Relaxed structures from a DFT study of Cu on Ga's site at the perfect basal screw dislocation in GaN (P63mc)

They can include metastable forms and reference structures, such as a clean host or a free molecule. Learned potentials proposed many of the starting structures, and made any amorphous part.

The defect in the perfect supercell (CuGa287N288, net moment 2 μB), relaxed in r2SCAN:
576
Lattice="16.5425 -15.5511 0 16.5425 15.5511 0 0 0 12.7345" pbc="T T T"
N 18.34 -13.54 0.001
Ga 14.702 -12.956 0
N 14.702 -11.003 0
N 20.214 -11.009 0
Ga 12.864 -10.369 0
Ga 18.373 -10.373 0
N 12.864 -8.416 0
N 18.379 -8.416 0
N 23.894 -8.42 0
Ga 9.19 -7.781 0
Ga 14.702 -7.775 0
Ga 20.216 -7.78 0
N 9.191 -5.828 0
N 14.703 -5.822 0
N 20.219 -5.826 0
N 25.734 -5.827 0
Ga 7.352 -5.192 0
Ga 12.865 -5.186 0
Ga 18.381 -5.188 0
Ga 23.896 -5.189 0
N 7.351 -3.239 0
N 12.865 -3.233 0
N 18.381 -3.234 0
N 23.897 -3.236 0
N 29.414 -3.234 0
Ga 3.687 -2.623 0
Ga 9.189 -2.598 0
Ga 14.704 -2.596 0
Ga 20.22 -2.597 0
Ga 25.735 -2.597 0
N 3.699 -0.703 0
N 9.187 -0.644 0
N 14.703 -0.643 0
N 20.219 -0.644 0
N 25.735 -0.644 0
N 31.248 -0.64 0
Cu 1.885 0.048 0.001
Ga 7.348 -0.008 0
Ga 12.865 -0.004 0
Ga 18.381 -0.006 0
Ga 23.896 -0.006 0
Ga 29.411 -0.002 0
N 7.348 1.945 0
N 12.864 1.949 0
N 18.38 1.948 0
N 23.895 1.947 0
N 29.408 1.951 0
Ga 3.656 2.582 0
Ga 9.186 2.586 0
Ga 14.703 2.586 0
Ga 20.219 2.585 0
Ga 25.733 2.586 0
N 9.188 4.539 0
N 14.703 4.539 0
N 20.219 4.537 0
N 25.733 4.539 0
Ga 7.349 5.177 0
Ga 12.865 5.179 0
Ga 18.38 5.175 0
Ga 23.895 5.176 0
N 12.866 7.132 0
N 18.381 7.128 0
N 23.896 7.128 0
Ga 9.19 7.77 0
Ga 14.705 7.77 0
Ga 20.22 7.763 0
N 14.707 9.724 0
N 20.223 9.714 0
Ga 18.384 10.348 0
Ga 12.869 10.363 0
N 18.39 12.295 0
Ga 14.71 12.957 0
N 15.616 -13.595 1.594
Ga 17.45 -12.945 1.593
N 11.946 -11.009 1.592
N 17.453 -10.991 1.601
Ga 15.617 -10.362 1.594
Ga 21.134 -10.372 1.591
N 10.109 -8.419 1.592
N 15.62 -8.41 1.592
N 21.137 -8.418 1.592
Ga 11.946 -7.779 1.592
Ga 17.46 -7.779 1.592
Ga 22.975 -7.781 1.591
N 6.437 -5.834 1.592
N 11.947 -5.826 1.592
N 17.461 -5.825 1.592
N 22.977 -5.827 1.592
Ga 10.109 -5.189 1.592
Ga 15.623 -5.186 1.592
Ga 21.138 -5.188 1.592
Ga 26.654 -5.189 1.592
N 4.6 -3.253 1.599
N 10.108 -3.235 1.592
N 15.623 -3.233 1.592
N 21.139 -3.235 1.592
N 26.655 -3.235 1.592
Ga 6.431 -2.602 1.592
Ga 11.946 -2.596 1.592
Ga 17.462 -2.596 1.592
Ga 22.977 -2.597 1.592
Ga 28.494 -2.596 1.591
N 0.922 -0.652 1.593
N 6.43 -0.647 1.592
N 11.945 -0.643 1.592
N 17.461 -0.643 1.592
N 22.977 -0.644 1.592
N 28.493 -0.643 1.591
Ga 4.584 -0.015 1.587
Ga 10.107 -0.005 1.591
Ga 15.623 -0.005 1.592
Ga 21.139 -0.006 1.592
Ga 26.654 -0.005 1.592
Ga 32.177 0.008 1.578
N 4.585 1.941 1.587
N 10.107 1.948 1.591
N 15.622 1.948 1.592
N 21.138 1.947 1.592
N 26.652 1.948 1.592
Ga 6.425 2.583 1.589
Ga 11.945 2.587 1.592
Ga 17.461 2.585 1.592
Ga 22.976 2.585 1.592
Ga 28.489 2.589 1.592
N 6.429 4.537 1.592
N 11.946 4.54 1.592
N 17.461 4.538 1.592
N 22.976 4.538 1.592
Ga 10.107 5.178 1.591
Ga 15.622 5.177 1.592
Ga 21.138 5.175 1.592
Ga 26.651 5.179 1.592
N 10.109 7.132 1.592
N 15.623 7.13 1.592
N 21.139 7.127 1.593
Ga 11.947 7.771 1.592
Ga 17.462 7.765 1.592
Ga 22.977 7.766 1.592
N 11.949 9.725 1.592
N 17.463 9.717 1.593
Ga 15.627 10.362 1.591
Ga 21.14 10.351 1.595
N 15.632 12.317 1.589
Ga 17.477 12.953 1.579
N 18.376 -13.597 3.182
Ga 14.701 -12.96 3.185
N 14.701 -11.007 3.186
N 20.216 -11.009 3.184
Ga 12.864 -10.37 3.185
Ga 18.379 -10.365 3.186
N 12.865 -8.417 3.184
N 18.381 -8.412 3.186
N 23.894 -8.42 3.183
Ga 9.19 -7.781 3.184
Ga 14.703 -7.776 3.185
Ga 20.219 -7.778 3.184
N 9.191 -5.828 3.184
N 14.704 -5.823 3.185
N 20.22 -5.825 3.184
N 25.734 -5.827 3.184
Ga 7.353 -5.191 3.184
Ga 12.865 -5.187 3.184
Ga 18.381 -5.187 3.184
Ga 23.896 -5.189 3.184
N 7.353 -3.237 3.184
N 12.866 -3.234 3.184
N 18.381 -3.234 3.184
N 23.897 -3.236 3.184
N 29.415 -3.233 3.182
Ga 3.679 -2.602 3.183
Ga 9.19 -2.597 3.184
Ga 14.704 -2.595 3.184
Ga 20.22 -2.597 3.184
Ga 25.736 -2.597 3.184
N 3.678 -0.647 3.186
N 9.188 -0.643 3.183
N 14.703 -0.642 3.184
N 20.219 -0.644 3.184
N 25.736 -0.644 3.184
N 31.258 -0.64 3.177
Ga 1.85 0.005 3.175
Ga 7.349 -0.006 3.184
Ga 12.865 -0.004 3.183
Ga 18.381 -0.006 3.184
Ga 23.897 -0.006 3.184
Ga 29.414 -0.003 3.181
N 7.348 1.948 3.182
N 12.864 1.949 3.184
N 18.38 1.948 3.184
N 23.896 1.947 3.184
N 29.408 1.949 3.184
Ga 3.673 2.588 3.18
Ga 9.186 2.587 3.183
Ga 14.703 2.587 3.184
Ga 20.219 2.585 3.184
Ga 25.733 2.586 3.184
N 9.188 4.54 3.183
N 14.703 4.54 3.184
N 20.218 4.538 3.184
N 25.733 4.539 3.184
Ga 7.35 5.178 3.183
Ga 12.865 5.179 3.184
Ga 18.38 5.176 3.184
Ga 23.895 5.176 3.184
N 12.867 7.132 3.184
N 18.38 7.128 3.185
N 23.895 7.129 3.185
Ga 9.19 7.77 3.183
Ga 14.705 7.771 3.183
Ga 20.219 7.765 3.185
N 14.707 9.725 3.183
N 20.219 9.717 3.186
Ga 12.869 10.364 3.183
Ga 18.382 10.359 3.183
N 18.383 12.313 3.181
Ga 14.712 12.956 3.18
N 15.623 -13.6 4.776
Ga 17.461 -12.961 4.775
N 11.946 -11.01 4.776
N 17.46 -11.008 4.777
Ga 15.622 -10.369 4.776
Ga 21.136 -10.372 4.775
N 10.109 -8.419 4.776
N 15.623 -8.416 4.776
N 21.138 -8.418 4.776
Ga 11.946 -7.779 4.776
Ga 17.461 -7.777 4.776
Ga 22.976 -7.781 4.775
N 6.433 -5.829 4.776
N 11.947 -5.826 4.776
N 17.461 -5.824 4.776
N 22.977 -5.827 4.776
Ga 10.109 -5.188 4.776
Ga 15.623 -5.186 4.776
Ga 21.139 -5.188 4.776
Ga 26.654 -5.189 4.775
N 4.596 -3.238 4.777
N 10.109 -3.235 4.775
N 15.623 -3.233 4.776
N 21.139 -3.235 4.776
N 26.656 -3.235 4.775
Ga 6.433 -2.599 4.775
Ga 11.947 -2.596 4.776
Ga 17.462 -2.596 4.775
Ga 22.978 -2.597 4.776
Ga 28.495 -2.597 4.775
N 0.923 -0.641 4.769
N 6.433 -0.645 4.776
N 11.946 -0.642 4.775
N 17.461 -0.643 4.776
N 22.978 -0.644 4.776
N 28.497 -0.643 4.774
Ga 4.596 -0.005 4.775
Ga 10.107 -0.004 4.775
Ga 15.623 -0.005 4.775
Ga 21.139 -0.006 4.776
Ga 26.656 -0.005 4.775
Ga 32.17 -0.002 4.773
N 4.592 1.949 4.774
N 10.106 1.949 4.775
N 15.622 1.949 4.776
N 21.138 1.947 4.776
N 26.652 1.948 4.776
Ga 6.43 2.587 4.775
Ga 11.945 2.587 4.775
Ga 17.461 2.586 4.776
Ga 22.976 2.585 4.776
Ga 28.49 2.588 4.776
N 6.432 4.54 4.776
N 11.946 4.541 4.775
N 17.46 4.539 4.776
N 22.976 4.538 4.776
Ga 10.108 5.179 4.775
Ga 15.623 5.178 4.775
Ga 21.138 5.176 4.776
Ga 26.651 5.179 4.776
N 10.109 7.132 4.775
N 15.623 7.132 4.775
N 21.138 7.129 4.776
Ga 11.948 7.771 4.775
Ga 17.462 7.77 4.776
Ga 22.976 7.769 4.776
N 11.95 9.725 4.775
N 17.463 9.723 4.776
Ga 15.625 10.363 4.775
Ga 21.138 10.36 4.776
N 15.627 12.318 4.774
Ga 17.465 12.954 4.771
N 18.379 -13.602 6.367
Ga 14.705 -12.962 6.367
N 14.704 -11.009 6.367
N 20.218 -11.01 6.367
Ga 12.866 -10.371 6.367
Ga 18.38 -10.37 6.367
N 12.866 -8.418 6.367
N 18.38 -8.416 6.367
N 23.895 -8.419 6.367
Ga 9.19 -7.781 6.367
Ga 14.704 -7.778 6.367
Ga 20.219 -7.779 6.367
N 9.19 -5.827 6.367
N 14.704 -5.825 6.367
N 20.219 -5.826 6.367
N 25.735 -5.827 6.367
Ga 7.352 -5.19 6.367
Ga 12.866 -5.187 6.367
Ga 18.381 -5.187 6.367
Ga 23.896 -5.189 6.367
N 7.352 -3.236 6.367
N 12.866 -3.234 6.367
N 18.381 -3.234 6.367
N 23.898 -3.235 6.367
N 29.413 -3.234 6.367
Ga 3.677 -2.598 6.367
Ga 9.19 -2.597 6.367
Ga 14.704 -2.595 6.367
Ga 20.22 -2.597 6.367
Ga 25.737 -2.597 6.367
N 3.677 -0.644 6.367
N 9.189 -0.643 6.367
N 14.703 -0.642 6.367
N 20.219 -0.644 6.367
N 25.737 -0.644 6.367
N 31.253 -0.642 6.367
Ga 1.842 -0.002 6.367
Ga 7.352 -0.005 6.367
Ga 12.865 -0.004 6.367
Ga 18.381 -0.005 6.367
Ga 23.898 -0.006 6.367
Ga 29.414 -0.004 6.367
N 7.349 1.948 6.367
N 12.864 1.949 6.367
N 18.38 1.948 6.367
N 23.896 1.947 6.367
N 29.41 1.949 6.367
Ga 3.675 2.588 6.367
Ga 9.188 2.587 6.367
Ga 14.703 2.587 6.367
Ga 20.218 2.585 6.367
Ga 25.733 2.586 6.367
N 9.189 4.54 6.367
N 14.703 4.54 6.367
N 20.218 4.538 6.367
N 25.732 4.539 6.367
Ga 7.351 5.179 6.367
Ga 12.865 5.179 6.367
Ga 18.38 5.177 6.367
Ga 23.895 5.177 6.367
N 12.866 7.133 6.367
N 18.38 7.131 6.367
N 23.895 7.13 6.367
Ga 9.191 7.771 6.367
Ga 14.705 7.771 6.367
Ga 20.219 7.769 6.367
N 14.706 9.725 6.367
N 20.219 9.722 6.367
Ga 12.868 10.363 6.367
Ga 18.381 10.363 6.367
N 18.381 12.318 6.367
Ga 14.709 12.955 6.367
N 15.623 -13.6 7.959
Ga 17.461 -12.961 7.96
N 11.946 -11.01 7.958
N 17.46 -11.008 7.958
Ga 15.622 -10.369 7.959
Ga 21.136 -10.372 7.96
N 10.109 -8.419 7.959
N 15.623 -8.416 7.959
N 21.138 -8.418 7.959
Ga 11.946 -7.779 7.959
Ga 17.461 -7.777 7.958
Ga 22.976 -7.781 7.959
N 6.433 -5.829 7.959
N 11.947 -5.826 7.959
N 17.461 -5.824 7.959
N 22.977 -5.827 7.959
Ga 10.109 -5.188 7.959
Ga 15.623 -5.186 7.959
Ga 21.139 -5.188 7.959
Ga 26.654 -5.189 7.959
N 4.596 -3.238 7.958
N 10.109 -3.235 7.959
N 15.623 -3.233 7.959
N 21.139 -3.235 7.959
N 26.656 -3.235 7.96
Ga 6.433 -2.599 7.959
Ga 11.947 -2.596 7.959
Ga 17.462 -2.596 7.959
Ga 22.978 -2.597 7.959
Ga 28.495 -2.597 7.96
N 0.923 -0.641 7.965
N 6.433 -0.645 7.958
N 11.946 -0.642 7.959
N 17.461 -0.643 7.959
N 22.978 -0.644 7.959
N 28.497 -0.643 7.96
Ga 4.596 -0.005 7.959
Ga 10.107 -0.004 7.959
Ga 15.623 -0.005 7.959
Ga 21.139 -0.006 7.959
Ga 26.656 -0.005 7.96
Ga 32.17 -0.002 7.962
N 4.592 1.949 7.961
N 10.106 1.949 7.96
N 15.622 1.949 7.959
N 21.138 1.947 7.959
N 26.652 1.948 7.959
Ga 6.43 2.587 7.96
Ga 11.945 2.587 7.959
Ga 17.461 2.586 7.959
Ga 22.976 2.585 7.959
Ga 28.49 2.588 7.959
N 6.432 4.54 7.959
N 11.946 4.541 7.959
N 17.46 4.539 7.959
N 22.976 4.538 7.959
Ga 10.108 5.179 7.959
Ga 15.623 5.178 7.959
Ga 21.138 5.176 7.959
Ga 26.651 5.179 7.959
N 10.109 7.132 7.959
N 15.623 7.132 7.959
N 21.138 7.129 7.958
Ga 11.948 7.771 7.959
Ga 17.462 7.769 7.959
Ga 22.976 7.768 7.959
N 11.95 9.725 7.96
N 17.462 9.723 7.959
Ga 15.625 10.363 7.96
Ga 21.138 10.36 7.959
N 15.627 12.317 7.96
Ga 17.465 12.954 7.963
Ga 14.702 -12.96 9.549
N 14.701 -11.007 9.549
Ga 18.379 -10.365 9.548
N 18.381 -8.413 9.549
Ga 14.703 -7.776 9.55
N 3.678 -0.648 9.549
N 18.38 7.128 9.55
N 23.895 7.129 9.55
Ga 20.219 7.765 9.55
N 20.219 9.717 9.549
N 18.376 -13.597 9.553
N 20.216 -11.01 9.551
Ga 12.864 -10.37 9.55
N 12.865 -8.417 9.55
N 23.894 -8.42 9.551
Ga 9.19 -7.781 9.55
Ga 20.219 -7.778 9.551
N 9.191 -5.828 9.55
N 14.704 -5.824 9.55
N 20.22 -5.825 9.551
N 25.734 -5.827 9.551
Ga 7.353 -5.191 9.551
Ga 12.866 -5.187 9.551
Ga 18.381 -5.187 9.551
Ga 23.896 -5.189 9.551
N 7.353 -3.237 9.55
N 12.866 -3.234 9.551
N 18.381 -3.234 9.551
N 23.897 -3.236 9.551
N 29.415 -3.233 9.552
Ga 3.679 -2.602 9.551
Ga 9.19 -2.597 9.551
Ga 14.704 -2.595 9.551
Ga 20.22 -2.597 9.551
Ga 25.736 -2.597 9.551
N 9.188 -0.643 9.551
N 14.703 -0.642 9.551
N 20.219 -0.644 9.551
N 25.736 -0.644 9.551
N 31.258 -0.64 9.558
Ga 1.85 0.005 9.56
Ga 7.349 -0.006 9.551
Ga 12.865 -0.004 9.551
Ga 18.381 -0.006 9.551
Ga 23.897 -0.006 9.551
Ga 29.414 -0.003 9.554
N 7.347 1.948 9.552
N 12.864 1.949 9.551
N 18.38 1.948 9.551
N 23.896 1.947 9.551
N 29.408 1.949 9.55
Ga 3.672 2.588 9.554
Ga 9.186 2.587 9.552
Ga 14.703 2.587 9.551
Ga 20.219 2.585 9.551
Ga 25.733 2.586 9.551
N 9.188 4.54 9.551
N 14.703 4.54 9.551
N 20.218 4.538 9.55
N 25.733 4.539 9.551
Ga 7.35 5.178 9.552
Ga 12.865 5.179 9.551
Ga 18.38 5.176 9.55
Ga 23.895 5.176 9.55
N 12.867 7.132 9.551
Ga 9.19 7.77 9.551
Ga 14.705 7.771 9.551
N 14.707 9.725 9.552
Ga 12.869 10.364 9.552
Ga 18.382 10.359 9.552
N 18.383 12.312 9.553
Ga 14.712 12.956 9.555
N 15.616 -13.595 11.141
Ga 17.45 -12.946 11.143
N 11.947 -11.009 11.142
N 17.453 -10.991 11.134
Ga 15.618 -10.362 11.141
Ga 21.134 -10.372 11.143
N 10.109 -8.419 11.142
N 15.62 -8.411 11.142
N 21.137 -8.418 11.143
Ga 11.946 -7.779 11.142
Ga 17.46 -7.779 11.143
Ga 22.975 -7.781 11.143
N 6.437 -5.834 11.142
N 11.947 -5.826 11.143
N 17.461 -5.825 11.143
N 22.977 -5.827 11.143
Ga 10.109 -5.189 11.143
Ga 15.623 -5.186 11.142
Ga 21.138 -5.188 11.143
Ga 26.654 -5.189 11.143
N 4.6 -3.253 11.135
N 10.108 -3.235 11.143
N 15.623 -3.233 11.143
N 21.139 -3.235 11.143
N 26.655 -3.235 11.143
Ga 6.432 -2.602 11.142
Ga 11.946 -2.596 11.143
Ga 17.462 -2.596 11.143
Ga 22.977 -2.597 11.143
Ga 28.494 -2.596 11.143
N 0.922 -0.653 11.142
N 6.43 -0.647 11.142
N 11.945 -0.643 11.143
N 17.461 -0.643 11.143
N 22.977 -0.644 11.143
N 28.493 -0.643 11.143
Ga 4.584 -0.015 11.148
Ga 10.107 -0.005 11.143
Ga 15.623 -0.005 11.143
Ga 21.139 -0.006 11.143
Ga 26.654 -0.005 11.143
N 4.585 1.941 11.147
N 10.107 1.948 11.143
N 15.622 1.948 11.143
N 21.138 1.947 11.143
N 26.652 1.948 11.143
Ga 6.425 2.583 11.145
Ga 11.945 2.587 11.143
Ga 17.461 2.585 11.143
Ga 22.976 2.585 11.143
Ga 28.489 2.589 11.143
N 6.429 4.537 11.143
N 11.946 4.54 11.143
N 17.461 4.538 11.142
N 22.976 4.538 11.142
Ga 10.107 5.178 11.143
Ga 15.622 5.177 11.143
Ga 21.138 5.175 11.142
Ga 26.651 5.179 11.143
N 10.109 7.132 11.143
N 15.623 7.13 11.143
N 21.139 7.127 11.142
Ga 11.947 7.771 11.143
Ga 17.462 7.765 11.142
Ga 22.977 7.766 11.142
N 11.949 9.725 11.143
N 17.463 9.717 11.141
Ga 15.627 10.362 11.143
Ga 21.14 10.35 11.14
N 15.632 12.317 11.145
Ga 32.177 0.008 11.156
Ga 17.477 12.952 11.155
